{"compound": "single Ir adatom on Ir(110)-(1×2), with missing rows", "method": "r2SCAN+rVV10", "shortest distance to an Ir atom at the most stable adsorption site [Å]": 2.55, "vertical adatom height in the most favourable adsorption site, referenced to the clean surface's outermost atom [Å]": -0.02, "Bader charge at the preferred adsorption site [e]": -0.04, "magnitude of the adatom's Hirshfeld magnetic moment (spin only) at the lowest-energy site [μ_B]": 0.33}